Simulation summary

crystal, case, functional, lowest ω_opt(Γ) (< 0 if imaginary) [cm^-1]
Al2SeS, ultrathin sheet, DFT-LDA, 70.45